Calculated properties

formula; symmetry; theory; density of states within about 0.2 eV of the Fermi level [states/eV per atom]
WB₂; R-3m; LDA+SOC; 0.302